First-principles data

1. GaCuCl₄ (I4̄, No. 82): derived from VASP (r²SCAN) and from the RPA on formation and cohesion (on r²SCAN's orbitals) RPA correction to the DFT formation energy -0.01 eV atom⁻¹
2. indium(III) fluoride (R3̄c, No. 167): derived from VASP (r²SCAN) and from the RPA on formation and cohesion (on r²SCAN's orbitals) RPA correction to the DFT formation energy 0.12 eV atom⁻¹
3. Sc2MoN3 (P63/mmc): derived from VASP (r²SCAN) and from the RPA on formation and cohesion (on r²SCAN's orbitals) RPA correction to the DFT formation energy 0.13 eV atom⁻¹